First-principles data

PBEsol on HSE06 geometries predicts that Mg on Si's site next to a vacancy of N in β-Si3N4 [P63/m] (charge -2, spin 1/2, on the N site with 3 Si at a mean 1.73 Å, about Cs symmetry, nucleus: Si with 3 N at 1.78 Å, with the most spin) has a net unpaired spin inside the atomic Voronoi polyhedron of 0.278 electrons.